RPBE//r²SCAN+rVV10 run on hydroxylated (101) face of α-cristobalite (SiO₂) bearing 4.9 Q³ silanols per nm², etch step (*O)3SiF + Cl2(g) → (*O)2SiClF + *OCl (Cl2 breaking the Si-O back bond), simulation cell of 1.63 nm² (remark: not checked against measurements) finished: adsorption energy before reaction (negative if bound) = 0.08 eV, reaction energy (from the separated reactants to the product) = 2.79 eV, reaction energy (from the separated reactants to the product, at the best site found) = 2.57 eV